First-principles data

DD-RSH-CAM gives Na replacing C (Na(C)) in 4H-SiC (space group P6₃mc) (at the 2b Wyckoff position with 4 Si nearest neighbours, average distance 1.88 Å) a shortest Na–Si bond length, q = +3 of 2.27 angstrom, an off-centre displacement of the Na atom at charge +3 of 1.27 angstrom, a shortest Na–Si bond length, q = +2 of 2.29 angstrom, an off-centre displacement of the Na atom at charge +2 of 1.23 angstrom, a shortest Na–Si bond length, q = +1 of 2.33 angstrom and an off-centre displacement of the Na atom at charge +1 of 0.94 angstrom.